Simulation summary

GeSiN2O (space group Cm, no. 8) | r²SCAN | calculated band gap 3.84 eV
chalcopyrite copper aluminum telluride | HSE | calculated smallest direct gap 2.124 eV [expt.: band gap 2.06 eV (approximate)]